Simulation summary

chromous fluoride (CrF<sub>2</sub>) (space group Pca2<sub>1</sub>, #29) | r²SCAN+U+rVV10 | calculated VBM–CBM gap: 1.95 eV
Ba<sub>2</sub>YbTaO<sub>6</sub> (barium ytterbium tantalum oxide) (space group Fm-3m, #225) | DFT (PBE) | maximum local moment m<sub>max</sub>: 0.81 Bohr magnetons | saturation magnetisation μ_0M_s: 0.08 T | absolute value of the spin polarization at E<sub>F</sub>: 100 % | energetic preference for ferromagnetism over the lowest-lying alternative ordering: 149 meV per magnetic atom
yttrium oxide bromide (YOBr) (space group P4/nmm, #129) | G0W0 with the Bethe-Salpeter equation (from r²SCAN) | calculated E<sub>g</sub>^opt (G0W0+BSE): 6.33 eV | lowest direct excitonic transition energy from G₀W₀ and the Bethe–Salpeter equation: 6.33 eV | calculated exciton binding energy E<sub>b</sub> accounted for in the optical band gap: 0.57 eV
FeAl<sub>3</sub>O<sub>6</sub> (iron aluminum oxide) (space group R3, #146) | r²SCAN+U, at 300 K with vibrations | V(300 K) from r2SCAN+U including phonons: 9.02 Å3/atom
Ba<sub>2</sub>Cl<sub>2</sub>EuI<sub>4</sub> (space group Cc, #9) | DFT (PBE) | net magnetization: 0.78 μ_B/atom
SnV2O5 (space group Pmmn) | DFT (PBEsol) | bandwidth of the frontier d states: 1.17 eV | maximum hopping amplitude t<sub>max</sub> of the frontier d bands: 0.147 eV | dimensionality of the strong-hopping network: 2 | variation in orbital energy among the frontier d orbitals: 0.00 eV
K3Pt2O4 (space group Cmcm) | r2SCAN meta-GGA | volumetric mass density: 5.86 g/cm3 | formation energy with respect to competing phases: -69 meV atom⁻¹ | cohesive energy per atom: 4.02 eV per atom
bismuthyl fluoride (BiOF) (space group Pnma, #62) | r²SCAN+D4 | net magnetization: 0.00 μ_B/atom
cubic CsPbF3 (space group Pm-3m) | r2SCAN meta-GGA | bulk modulus K: 46 GPa
Cs2WS4 (space group Pm) | HSE06 hybrid DFT | calculated min. direct gap: 3.09 eV
zinc blende ZnPo | HSE06 hybrid DFT | calculated VBM–CBM gap: 0.47 eV
Re<sub>5</sub>Os<sub>3</sub>Pd<sub>4</sub> intermetallic (space group R3m, #160), no spin | r2SCAN meta-GGA | V/N: 14.6 Å3/atom